1. Pt at the Σ13 (510)[001] symmetric tilt grain boundary in bcc Mo, substituting on the most open Mo site, one solute atom per 0.76 nm²: r2SCAN (remark: this method missed its lab check) solute segregation energy, referenced to a substitutional site in bulk Mo (negative values favour segregation) -1.01 eV